DFT results

When Ta4BSe5 in C2/m, monoclinic is calculated with r²SCAN, the ρ × λ (worst axis) is 193 ×10⁻¹⁶ Ω m².

When the Ca-Ag-Au compound Ca2AgAu in P2_1/m, monoclinic is calculated with r²SCAN, the absorption cross section per particle volume (C_abs/V) for a small sphere immersed in water, 400 to 700 nm is 35 μm²/μm³ and the absorption cross section per particle volume (C_abs/V) for a small sphere immersed in water, 700 to 1350 nm is 6.7 μm²/μm³.